Computed values

r²SCAN+rVV10 run on YZnPO (space group R3̄m) finished: ΔHf = -2.11 eV per atom